Calculated properties

1. dipolar dissociation (DD) channel e⁻ + AlCl(OH)2 → [OH]⁻ + [AlCl(OH)]⁺ + e⁻ (gas phase): B2GP-PLYP-D3(BJ)//ωB97X-D3(BJ) (remark: not checked against measurements) minimum energy thermochemically required for the reaction at 0 K 11.24 eV
2. α-cristobalite SiO2(101) with a single-silanol density of 4.9 nm⁻², band of the bend of CH bonded to two C (mixed with the motion of the slab's own bonds; the 7th highest in wavenumber of 7 such; one mode per cell) at the reacting site after the step O-H* + SiPh(OMe)3 → O-SiPh(OMe)2* + MeOH, supercell cross-section 1.6 nm²: PBEsol (remark: such values missed their lab check in r2SCAN+rVV10; the product may have lower forms; less sure, as it couples to atoms that were held) harm. freq. 691 cm-1
3. a vacancy of O at the 180° domain wall on (010) in polar orthorhombic (Pca21) HfO2, with the tetragonal pattern reversed and the polar layers in register, which is locally Pbca, charge 0, defect at (0.25, 0.75, 0.25) of the non-polar parent's cell, 3-fold O site, one defect per 106 Å² of wall: r²SCAN+rVV10 (remark: not checked against measurements) defect-to-DW binding energy (positive means attraction) 0.012 eV, energy difference between the two domains (absolute value) 0.000 eV
4. electron-impact ion-pair formation from gas-phase NClBr giving NCl⁺ and Br⁻: ωB97M-V//ωB97X-D3(BJ) (remark: not checked against measurements) minimum energy thermochemically required for the reaction at 0 K 8.94 eV
5. scandium trialuminide (Al3Sc), [11-2]-oriented open step edge on the (111) face, L12 structure, unreconstructed, one layer high, from the vicinal (243) surface with terraces 8.6 Å wide, lowest-energy edge termination in PBEsol at midway chemical potentials, whose least coordinated atom is Sc with 6 neighbours, with 0.33 more Sc atoms per period than the crystal and its terraces would have, mean over the Al atoms with 10 neighbours within 3.46 Å: PBEsol outward displacement from the bulk position normal to the vicinal surface 0.14 Å, average relative bond-length change Δd/d_bulk 0.6 %
6. initially bare bixbyite In2O3(111), after replacing 3.4 O per nm² by 2 Br each, 1.78 nm² cell: r²SCAN+rVV10 (remark: a rebuilt layer, which a real surface needn't reach) avg. Bader partial charge prior to modification, surface In binding 1 added Br 1.92 e, mean QTAIM (Bader) atomic charge of surface In in the modified surface, 1 added Br attached 1.89 e, mean interatomic distance, prior to modification, along the In–O back bonds that stay intact, for surface In binding 1 added Br 2.185 Å, final mean length of surviving In–O back bonds at surface In coordinated by 1 added Br 2.166 Å
7. monoclinic (P21/c) ZrO2 with Se on 1.56% of the anion sites, no applied stress or strain, modeled with a Zr32O63Se cell: r²SCAN+rVV10 (remark: not checked against measurements) shortest pseudocubic lattice parameter 5.139 Å, intermediate pseudocubic lattice constant 5.262 Å, longest pseudocubic lattice constant 5.271 Å
8. fcc Cu Σ3(112)[1-10] symmetric tilt GB with C solute, interstitial solute, N/A = 6.39 nm⁻²: r²SCAN + Landauer transport (remark: this method missed its lab check on pure metals' clean boundaries; the solute changed the boundary's structure; may not be converged) solute-induced increase in specific grain boundary resistance 0.474 fΩ m², Sharvin-corrected specific resistance 0.579 fΩ m², electron reflection coefficient R (mean) 39.5 %, ballistic Landauer conductance per unit area 0.6820 ×10¹⁵ S/m²
9. F-bearing a-Al2O3 + 7.2 HF(ads)/nm² in a rearranged geometry, 1.11 nm^2 surface supercell: r²SCAN+rVV10 (remark: a rebuilt layer, which a real surface needn't reach; one patch of a glass that a learned potential made) Bader charge state (average net charge) of newly added F attached to 1 Al -0.87 e, average F–Al bond length of added F bonded to 1 Al 1.718 Å
10. reaction Ir(MeCp)* + O* → Ir* + cyclo[C(CH3)(O)CHCHCHCH]* on Ir(111): rev-vdW-DF2 (remark: this method puts whole depositions too far uphill) reaction energy with each species adsorbed separately 1.09 eV
11. free pair of neutral lutetium and platinum atoms, CM-frame energies, classical scattering off the repulsive wall of the lowest electronic state found: scalar-relativistic MP2 (remark: not checked against measurements; far from CCSD(T), as second order isn't enough) diffusion cross section at 100 eV 5.09 Å², diffusion cross section at 300 eV 3.49 Å²
12. pristine (110) surface of NiAl, reaction [C6H6N]* + Hf(NMe2)4 → NMe2* + [C6H6N]Hf(NMe2)3 (Hf(NMe2)4 = tetrakis(dimethylamido)hafnium) at a full inhibitor layer of aniline (bound by aniline → C6H6N* + ½ H2; 4.3 per nm²), less one molecule per cell,, simulation cell cross-section 0.92 nm²: rev-vdW-DF2//r²SCAN+rVV10 (remark: not checked against measurements; from a constrained structure, not a true saddle) TS energy relative to separated reactants 1.33 eV
13. amorphous 3:1:2 indium-gallium-zinc oxide, O atom (bonded to 1 In, 1 Ga and 2 Zn; 2.99 Å from the defect) at interstitial H (charge +1; as a hydroxyl; nearest metals Zn at 2.3 Å, Ga at 2.4 Å, Zn at 2.7 Å, In at 2.8 Å and Ga at 2.9 Å): r2SCAN (remark: not checked against measurements; a learned potential made the glass; without the cell's charged background, about 0.2 eV higher per unit of positive charge; with the core hole its sign may differ) initial-state O 1s core-level shift (CLS) from the mean O binding energy in the defect-free film 0.31 eV, initial-state O 1s core-level binding energy shift relative to the same atom in the defect-free structure 0.06 eV
14. 3C-silicon carbide (F-43m), calcium-for-carbon substitution, q = +3, S = 1/2, Ca displaced from the lattice site: r²SCAN + T-matrix (remark: not checked against measurements; the defect's scattering is probably a little low; a weak resonance can come from the cell's size; leaves out scattering by the defect's spin or reorientation) frequency of resonant phonon scattering 3.5 THz
15. gas-phase dissociative ionization e⁻ + InEt2Cl → InEt2⁺ + Cl + 2 e⁻: ωB97M-V//ωB97X-D3(BJ) (remark: not checked against measurements) minimum energy thermochemically required for the reaction at 0 K 10.07 eV
16. La-substituted wurtzite Al0.67Sc0.33N (2.08% cation-site substitution), zero external stress, random alloy modelled by one Al31Sc16LaN48 SQS: HSE06 (remark: this method missed its lab check) theoretical electronic band gap (counting any defect levels) 4.5 eV